Computed values

Calculations on trigonal InGa2N2As (P3m1) with HSE06 hybrid DFT (remark: without LO-TO splitting) yield a highest-frequency Γ mode without LO–TO splitting of 657 cm^-1.

With HSE06 hybrid DFT, we obtain for rhombohedral magnesium hexafluorosilicate (MgSiF6) (R-3) a ΔEf of -3.5 eV per atom.